| formula | space group | theory | occupied Ni d-band center [eV] |
|---|---|---|---|
| W₃Ni₃SiP₂ | P-62m | DFT-r2SCAN | -2.93 |